{"formula": "polar Pca2₁ phase of Hf0.5Zr0.5O2 with 3.12 cat.% Y and H on 1.56% of anion sites", "case": "zero stress, one Zr16Hf15YO63H SQS supercell, coherent switching, oxygen moving across the cation planes, Pbcm pathway", "xc": "PBEsol", "remark": "the same calculation in r2SCAN+rVV10 missed its lab check; real films switch at far lower fields", "intrinsic coercive field from the path's steepest slope (forward) [MV/cm]": 16.8, "intrinsic coercive field from the path's steepest slope (backward) [MV/cm]": 16.3}
{"formula": "3C-GaP", "case": "platinum replacing gallium (Pt_Ga), charge +1, spin 1, about Cs symmetry, nucleus: P with 4 Ga at 2.36 to 2.37 Å, 5.93 Å from the atom with the most spin, mean of 3 alike", "xc": "DD-PBE0 on HSE06 geometries", "remark": "the ground state is unsure", "net spin on the atom (in its Voronoi cell) [electrons]": 0.026}
{"formula": "ZnF2 (110) with one ZnF2 unit added", "case": "ligand transfer F* + Al(CH3)3 → CH3* + AlF(CH3)2, which hands CH3 to the added Zn atom (originally bonded to 5 F), 1.65 nm² surface cell", "xc": "RPBE//r2SCAN+rVV10", "remark": "not checked against measurements; a surface atom is also pulled from its site", "reaction energy (from the separated reactants to the separated products) [eV]": -1.51, "reaction energy (from the separated reactants to the adsorbed products, before desorption) [eV]": -2.08, "desorption energy of the gaseous product [eV]": 0.57}
{"formula": "a-InGaZnO (In:Ga:Zn = 2:1:3)", "case": "Zn atom (bonded to 5 O; 3.61 Å from the defect) at interstitial H (charge +1; as a hydroxyl; nearest metals Zn at 2.4 Å, Zn at 2.4 Å, In at 2.5 Å, In at 2.6 Å and In at 2.7 Å)", "xc": "HSE06 on r2SCAN geometries", "remark": "such values missed their lab check; a learned potential made the glass", "quadrupole coupling C_Q of ⁶⁷Zn [MHz]": -9.9}